{"formula": "the reaction N2* → 2 N* on Si-terminated tetragonal MoSi2(112) precovered with 9.7 N per nm²", "case": "1.24 nm² cell", "xc": "r²SCAN+rVV10//rev-vdW-DF2", "remark": "the same calculation in rev-vdW-DF2 missed its lab check on clean surfaces' barriers; the surface itself rearranges; the layer rearranges into a lower form than its reference; the layer has a lower arrangement that the search missed; may include a further rebuilding of the surface", "reverse activation barrier from the separately adsorbed products [eV]": 1.65}
{"formula": "TiO₂:Pb (rutile, 1 Pb_Ti + 1 V_O in 16 f.u.)", "case": "lowest arrangement found, stress-free, space group Cm, the ideal rutile cell's axes a ≤ b, single domain at 0 K and fixed strain", "xc": "LDA", "remark": "the same calculation in r2SCAN+rVV10 missed its lab check; the rutile cell is partly reconstructed; the rutile cell can't hold a distortion that may lower it; the cell is polar, so this may be a frozen ferroelectric's response; undoped rutile TiO2 comes out much too soft", "mean static permittivity": 141, "static permittivity along a": 92.1, "static permittivity along b": 92.1, "static permittivity along c": 238}
{"formula": "AlN, layered hexagonal, buckling suppressed by constraint, La dopant on 4.17% of cation sites", "case": "stress-free, one quasi-random Al46La2N48 cell", "xc": "r²SCAN+rVV10", "mean Bader charge of Al [e]": 2.52, "mean Bader charge of La [e]": 1.76, "mean Bader charge of N [e]": -2.49}
{"formula": "fluorinated α-Al₂O₃(0001), with 15.3 bridging F per nm², after replacing 4.4 O per nm² by 2 F each", "case": "1.37 nm² cell", "xc": "HSE06//r²SCAN+rVV10", "remark": "a rebuilt layer, which a real surface needn't reach", "shift of the vacuum level from the unmodified surface (against the potential deep in the slab) [eV]": 0.92}
{"formula": "CH₂OH(a) → CH₂(a) + OH(a) at the Si-terminated WSi₂(112) surface, tetragonal polymorph", "xc": "harmonic transition-state theory on r²SCAN+rVV10//rev-vdW-DF2", "remark": "the same calculation in rev-vdW-DF2 missed its lab check on barriers", "log10 of the forward rate constant in s⁻¹ (200 °C)": 3.0, "log10 of the forward rate constant in s⁻¹ (300 °C)": 4.6, "log10 of the forward rate constant in s⁻¹ (400 °C)": 5.7}
{"formula": "amorphous SiO2", "case": "one NO molecule, at one cell's bottleneck, in a ring of 9 Si and 9 O atoms, centred 2.7 Å from the nearest atom of the undisturbed glass, closest contact N to O 2.57 Å", "xc": "PBE0-D3(BJ) on r²SCAN+rVV10 geometries", "remark": "not checked against measurements; a learned potential made the glass; the search can miss sites where the gas takes an electron or reacts", "barrier to permeation (highest point of the easiest path through the glass, relative to the free gas) [eV]": 0.00, "barrier to diffusion (highest point of the easiest path through the glass, relative to the lowest site) [eV]": 0.23}
{"formula": "amorphous In-Ga-Zn-O (In:Ga:Zn = 2:1:2)", "case": "Zn atom (bonded to 4 O; 2.49 Å from the defect) at interstitial H (charge +1; as a hydroxyl; nearest metals Zn at 2.5 Å, Zn at 2.5 Å, Zn at 2.5 Å, In at 2.6 Å and In at 2.7 Å)", "xc": "r²SCAN", "remark": "such values missed their lab check; a learned potential made the glass; the structure isn't a minimum in HSE06", "quadrupole coupling C_Q of ⁶⁷Zn [MHz]": -10.8, "field-gradient asymmetry η": 0.71}
{"formula": "cubic CoSi", "sg": "P2₁3, no. 198", "case": "F interstitial, under 1 bar each of HF and H2, if no compound forms", "xc": "r²SCAN+rVV10 on rescaled r²SCAN geometries", "remark": "not checked against measurements", "log10 of the solubility in F atoms per host atom (100 °C)": -80.3, "log10 of the solubility in F atoms per host atom (400 °C)": -46.6, "log10 of the solubility in F atoms per host atom (800 °C)": -30.9}
{"formula": "β-Si3N4(0001) with 6.0 NH2 and 6.0 NH per nm²", "case": "etch step (*N)Si(OH)3 + HCOOH(g) → *NH + Si(OCHO)(OH)3(g) (HCOOH breaking the last Si-N back bond; once the site has reacted with 2 H2O), 1.50 nm² cell", "xc": "r²SCAN+rVV10", "zero-point correction to the activation barrier (from the adsorbed state) [eV]": 0.03, "zero-point correction to the transition-state energy (relative to the separated reactants) [eV]": 0.08, "zero-point correction to the adsorption energy before reaction [eV]": 0.05, "zero-point correction to the reaction energy (from the separated reactants to the separated products) [eV]": -0.02}
{"formula": "fcc Cu(111) / Sc-terminated C15 Al2Sc(111) junction", "case": "listed from the bottom up, matched at 4:1 surface cells, strained by up to 2.8%, close-packed rows parallel", "xc": "r²SCAN + Landauer transport", "remark": "this method missed its lab check on sharp joins of pure metals; an idealized interface", "specific resistance [fΩ m²]": 1.44, "mean electron reflection probability (incident from the lower Cu) [%]": 68.1, "mean electron reflection probability (incident from the upper Al2Sc) [%]": 34.3, "Landauer conductance per area [×10¹⁵ S/m²]": 0.3544}
{"formula": "cubic NiAl", "sg": "Pm3̄m, no. 221", "case": "silicon on an aluminum site at an antiphase domain boundary lying on (110), with a shift of 1/2[1-11], after sliding sideways from the ideal structure", "xc": "r²SCAN", "Bader charge of Si (on the site nearest the fault plane) [e]": 0.01, "distance from Si to its nearest atom (on the site nearest the fault plane) [Å]": 2.362, "Bader charge of Si (far from the fault) [e]": 0.17, "distance from Si to its nearest atom (far from the fault) [Å]": 2.399, "relaxation volume (far from the fault) [Å³]": -2.0}
{"formula": "tetragonal YNi₂Si₂", "sg": "I4/mmm, no. 139", "case": "r2SCAN structure", "xc": "LAK", "ballistic conductance per area (across the (001) plane) [×10¹⁵ S/m²]": 0.773, "ballistic conductance per area (across the (100) plane) [×10¹⁵ S/m²]": 0.671, "ballistic conductance per area (across the (110) plane) [×10¹⁵ S/m²]": 0.638, "ballistic conductance per area (across the (101) plane) [×10¹⁵ S/m²]": 0.712, "ballistic conductance per area (across the (111) plane) [×10¹⁵ S/m²]": 0.666}
{"formula": "bond-breaking step RuO₂* → RuO* + O* on nitrogen-precovered ruthenium (0001), 5.9 N nm⁻²", "case": "1.02 nm² cell", "xc": "harmonic transition-state theory on r²SCAN+rVV10//rev-vdW-DF2", "remark": "the same calculation in rev-vdW-DF2 missed its lab check on clean surfaces' barriers", "log10 of the forward rate constant in s⁻¹ (200 °C)": 7.3, "log10 of the forward rate constant in s⁻¹ (300 °C)": 8.2, "log10 of the forward rate constant in s⁻¹ (400 °C)": 8.9, "log10 of the backward rate constant in s⁻¹ (300 °C, per site at unit coverages)": 5.0}
{"formula": "gaseous SiCl3(OPh)⁺", "case": "doublet, cation of: trichloro(phenoxy)silane", "xc": "ωB97X-D3(BJ)", "shortest Si-Cl distance (center to ligand) [Å]": 1.984, "longest Si-Cl distance (center to ligand) [Å]": 2.000, "Si-O distance [Å]": 1.708, "smallest Cl-Si-Cl angle [degrees]": 112, "largest Cl-Si-Cl angle [degrees]": 113, "smallest Cl-Si-O angle [degrees]": 104}
{"formula": "the 180° domain wall on (21-30) in wurtzite ZnO", "case": "an IDB* with a kink every 2½ cells, whose step moves those kinks, at +4% biaxial strain across the polar axis", "xc": "GGA-PBEsol", "remark": "not checked against measurements", "wall energy [mJ/m²]": 133.8, "barrier for the whole wall to move one step [mJ/m²]": 44.8, "change in polarization across the wall [μC/cm²]": 137.0}
{"formula": "low-density amorphous InGaZnO₄ (4.75 g/cm³)", "case": "O atom (bonded to 2 In, 1 Ga and 1 Zn; 3.52 Å from the defect) at interstitial H (charge +1; as a hydroxyl; nearest metals Ga at 2.5 Å, In at 2.8 Å, In at 2.9 Å, In at 3.0 Å and In at 3.0 Å)", "xc": "r²SCAN", "remark": "such values missed their lab check; a learned potential made the glass; includes a lasting rearrangement of the glass", "quadrupole coupling C_Q of ¹⁷O [MHz]": -1.03, "field-gradient asymmetry η": 0.39}
{"formula": "monolayer MoS2, after adsorbing 2.9 O per nm²", "case": "1.40 nm² cell", "xc": "HSE06//r²SCAN+rVV10", "remark": "this coverage is unstable against its neighbours, or a lower structure was missed", "highest occupied level of the slab (relative to vacuum) [eV]": -7.41, "lowest unoccupied level of the slab (relative to vacuum) [eV]": -5.40}
{"formula": "MoF₆(ads) on β-Mo₂N(001) (Mo/N-term.)", "xc": "rev-vdW-DF2", "remark": "this method missed its lab check", "adsorption energy (negative if bound) [eV]": -3.83, "formation energy (against Mo(s), HF(g) and H2(g)) [eV]": -5.27}
{"formula": "F-covered GaN(101̄0) at a coverage of 6.1 F atoms/nm², starting from the clean surface", "case": "reaction F(g) → F(surface), 0.99 nm² cell", "xc": "r²SCAN+rVV10", "remark": "not checked against measurements; a rebuilt layer, which a real surface needn't reach", "mean reaction energy (from zero up to this coverage) [eV]": -4.19}
{"formula": "aqueous [Mg(C4H4O6)(H2O)5]", "case": "octahedral, singlet, ligand bound by 1 carboxyl O, protonated at alcohol O ×2; ligand, in any protonation state: L-tartrate", "xc": "ωB97M-V/SMD//B3LYP-D4 with no outer waters", "intrinsic atomic orbital charge on Mg [e]": 1.65, "intrinsic atomic orbital charge on the L-tartrate ligand [e]": -1.68, "mean intrinsic atomic orbital charge per water ligand [e]": 0.01, "intrinsic atomic orbital charge on the most positive H [e]": 0.434}
{"formula": "initially unpassivated nickel (100) surface with hydrogen adsorbed to an areal density of 16.7 atoms/nm²", "case": "reaction H(g) → H(surface), 0.96 nm² cell", "xc": "r²SCAN+rVV10", "remark": "this method missed its lab check", "mean reaction energy (from zero up to this coverage) [eV]": -2.94}
{"formula": "bare Si(100) in the p(2×2) buckled-dimer reconstruction", "case": "C atom (in C2H5S; bonded to 3 H and C) of reacted EtSH (split into C2H5S (on Si) and H (on Si)), coverage 0.85 per nm²", "xc": "HSE06 ΔSCF on r²SCAN+rVV10 geometries", "remark": "its lab check passed, but had no case like this; other products may be lower", "core-level C 1s binding energy (from the vacuum level of the adsorbate-free surface, calibrated to one measured line) [eV]": 290.05}
{"formula": "bare Mo(110) versus amorphous Si₃N₄ with surface densities of 4.3 nm⁻² NH₂ and 4.3 nm⁻² NH", "case": "initial uptake of tetrakis(dimethylamido)molybdenum after the inhibitor (dimethylamino)trimethylsilane (100 Pa; a full layer wherever it stays), precursor at 10 Pa", "xc": "transition-state theory on r²SCAN+rVV10 (no better than guessing on published processes)", "remark": "this method missed its lab check on sticking probabilities; first steps on ideal surfaces, not a film's selectivity; one patch of a glass that a learned potential made; the reference surface relaxed to a lower form; the slab has a lower form; this approach missed its lab check on selectivity; uptake on Mo(110) may be too high", "log10 of the uptake rate on Mo(110) over that on Si3N4 (150 °C)": -11.2, "log10 of the uptake rate on Mo(110) over that on Si3N4 (250 °C)": -9.6, "log10 of the uptake rate on Mo(110) over that on Si3N4 (350 °C)": -8.4}
{"formula": "2H-WSe₂", "case": "Si interstitial, with the pure elements as reservoirs", "xc": "HSE06", "remark": "a lower state may be missing; not checked against measurements", "formation energy with Fermi level in mid gap [eV]": 4.20, "most stable charge with Fermi level in mid gap [e]": 0.00, "formation energy with Fermi level at valence band top (charge +2) [eV]": 2.81, "formation energy with Fermi level at valence band top (charge 0) [eV]": 4.20, "formation energy with Fermi level at valence band top (charge -2) [eV]": 5.91}
{"formula": "tetragonal PbTiO3", "sg": "P4mm", "case": "Ga on Ti's site", "xc": "r²SCAN", "distance from the Ga atom to its nearest neighbour, O (charge -1) [Å]": 1.85, "displacement of the Ga atom from the lattice site (charge -1) [Å]": 0.08}
{"formula": "clean (0001) surface of cobalt", "case": "surface Co atom (bonded to 9 Co, and to Si and Cl of the adsorbate; 0.2 Å above the adsorbate-free surface's top heavy atom) beside reacted SiCl4 (split into Cl2Si (on Co) and 2 × Cl (on Co)), coverage 1.19 per nm²", "xc": "PBEsol ΔSCF on r²SCAN+rVV10 geometries", "remark": "its lab check passed, but had no case like this; its calibration, in a metal, may not carry over; other products may be lower; about the mean of a spin-split line", "core-level Co 2p3/2 binding energy (from the Fermi level, calibrated to one measured line) [eV]": 778.16}
{"formula": "clean TiN(100) surface", "case": "reaction [C5H7O2]* + Mo(MeCp)(CO)2(NO) → [C5H7O2]Mo(MeCp)(CO)(NO)* + CO (Mo(MeCp)(CO)2(NO) = dicarbonyl(methylcyclopentadienyl)(nitrosyl)molybdenum) at a full inhibitor layer of acetylacetone (enol) (bound by Hacac → C5H7O2* + ½ H2; 3.4 per nm²), 1.78 nm² cell, gas at 10 Pa", "xc": "transition-state theory on rev-vdW-DF2//r²SCAN+rVV10", "remark": "not checked against measurements; from a constrained structure, not a true saddle; its electronic state is in doubt; the final products' energy is unknown; with estimated vibrations", "log10 of the net rate per site in s⁻¹, ignoring competing reactions (150 °C)": -47.2, "log10 of the net rate per site in s⁻¹, ignoring competing reactions (250 °C)": -38.9, "log10 of the net rate per site in s⁻¹, ignoring competing reactions (350 °C)": -33.2}
{"formula": "Si2N2O", "sg": "Cmc21", "case": "F on O's site next to a vacancy of O, charge +1, atom: Si with 3 N at 1.68 Å and 1 F at 1.79 Å, 1.8 Å from the defect", "xc": "PBEsol ΔSCF on r²SCAN geometries", "remark": "such values missed their lab check; the frozen core may make Si's shifts 10 to 20% too large", "core-level Si 2p binding-energy shift (relative to the perfect crystal) [eV]": 1.36}
{"formula": "the reaction Pt(CH3)2* → Pt(CH3)* + CH3* on Si-terminated PtSi(011) (axes b < a < c)", "xc": "harmonic transition-state theory on optB88-vdW//rev-vdW-DF2", "remark": "the same calculation in rev-vdW-DF2 missed its lab check on barriers; a pose with a barely broken bond is lower; the barrier may be too low, as DFT didn't follow the whole path; an earlier saddle may be higher", "log10 of the forward rate constant in s⁻¹ (200 °C)": 13.0, "log10 of the forward rate constant in s⁻¹ (300 °C)": 13.1, "log10 of the forward rate constant in s⁻¹ (400 °C)": 13.0}
{"formula": "gaseous GaMe2(NEtMe)", "case": "name: (ethylmethylamido)dimethylgallium", "xc": "ωB97X-D3(BJ)", "Hirshfeld charge on the Ga atom [e]": 0.50, "Hirshfeld charge on each methyl ligand [e]": -0.16, "Hirshfeld charge on the ethylmethylamido ligand [e]": -0.19}
{"formula": "gaseous HfEt(NMe2)3", "case": "name: tris(dimethylamido)(ethyl)hafnium", "xc": "binary-encounter-Bethe (BEB) theory on Hartree-Fock orbitals with an ωB97M-V threshold", "remark": "not checked against measurements; Hartree-Fock's electronic state may differ from DFT's", "total electron-impact ionization cross section at 50 eV [Å²]": 31.0, "total electron-impact ionization cross section at 70 eV [Å²]": 33.1, "total electron-impact ionization cross section at 100 eV [Å²]": 32.3, "total electron-impact ionization cross section at 200 eV [Å²]": 25.7, "total electron-impact ionization cross section at 500 eV [Å²]": 15.1, "total electron-impact ionization cross section at 1000 eV [Å²]": 9.15}
{"formula": "bare tungsten(110)", "case": "reaction Mo(NMe2)4 → Mo(NMe2)3* + NMe2* (Mo(NMe2)4 = tetrakis(dimethylamido)molybdenum) at a full inhibitor layer of bis(dimethylamino)dimethylsilane (bound by SiMe2(NMe2)2 → SiC4H12N* + C2H6N*; 1.3 per nm²), less one molecule per cell,, 1.48 nm² cell, gas at 10 Pa", "xc": "transition-state theory on rev-vdW-DF2//r²SCAN+rVV10", "remark": "not checked against measurements; the inhibitors move aside, over an unknown barrier; with estimated vibrations", "Arrhenius activation energy of the reaction from the adsorbed state (250 °C) [eV]": 0.34, "log10 of the rate constant of the reaction from the adsorbed state in s⁻¹ (250 °C)": 9.8, "log10 of the reverse rate constant in s⁻¹ (250 °C)": 5.3, "log10 of the reaction probability per collision (250 °C)": 0.0}